{"compound": "WRuO4(010) surface", "space_group": "Cmmm, #65", "system": "13.7 Å film", "method": "vdW-DF-C09", "remark": "doubtful: it includes the strain energy of another functional's geometry", "surface energy σ [J/m²]": 1.48}
{"compound": "Li3PSeS3", "space_group": "Cm, #8", "method": "PBE", "avg. NN distance (S) [Å]": 2.072, "avg. NN distance (Se) [Å]": 2.234}
{"compound": "Mg2SO", "space_group": "P4/mmm, #123", "system": "point defect F_S, under +0.5% of biaxial strain in the (001) plane, 1 in 8", "method": "PET-MAD-S 1.6+D3(BJ) (machine-learned potential)", "substitutional energy [eV]": -2.30}
{"compound": "ordered CdSe0.5S0.5", "space_group": "P-4m2, #115", "method": "WC", "remark": "doubtful: it includes the strain energy of another functional's geometry", "mixing enthalpy with respect to F-43m CdS and F-43m CdSe [meV/atom]": 5.591}